DFT results

DFT-LDA gives VSnS4 (P2/m) a magnetic moment of 0.08 μB/atom. DFT-LDA gives MnPS3 (C2/m) ([010]–[100] shear strain: +5.4%) a magnetic moment of 0.00 μB/atom. r2SCAN meta-GGA predicts that Rb4KFe3O6 (I-42d) has a magnetic moment of 0.21 μB/atom. HSEsol predicts that VNbO4 (I-4m2) (spins ferromagnetic) has a magnetic moment of 0.33 μB/atom. r2SCAN meta-GGA predicts that RuCoPtNi (Pmmm) has a magnetic moment of 1.29 μB/atom. In the lab, FeNi3 (Pm-3m) shows a saturation moment per atom of 1.2 μB (Cu3Au type, 0 K, ordered state). revPBE predicts that L12 FeNi3 (Pm-3m) has a magnetic moment of 1.22 μB/atom. DFT (PBEsol) predicts that SrFeCO2 (P4/mmm) (uniaxially strained by +0.75% along [001]) has a magnetic moment of 0.34 μB/atom. DFT (PBE) predicts that CrCdSTe (P3m1) (uniaxially strained by +1% along [1-100]) has a magnetic moment of 0.87 μB/atom. DFT (PBE) gives TaWCo4 (F-43m) a magnetic moment of 0.19 μB/atom. DFT (PBE) gives Co4Al13Si4 (F-43m) a magnetic moment of 0.00 μB/atom. DFT (PBE) predicts that CeAgCuGe2 (I-4m2) ((001)-plane biaxial strain: +1%) has a magnetic moment of 0.14 μB/atom. revPBE gives ordered Sr0.5Ca0.5FeO3 (P4/mmm) ((100)-plane biaxial strain: +3%) a magnetic moment of 0.74 μB/atom. DFT-LDA gives MnSn (P2_13) (constrained to the MnGe lattice) a magnetic moment of 0.94 μB/atom. DFT (PBE) predicts that PbFeCO2 (P4/mmm) has a magnetic moment of 0.32 μB/atom. DFT-LDA gives HfV3O8 (P2/m) a magnetic moment of 0.25 μB/atom. DFT (PBE) predicts that FeNbAs2Cl2 (P-6m2) ((0001)-plane biaxial strain: +2%) has a magnetic moment of 0.07 μB/atom.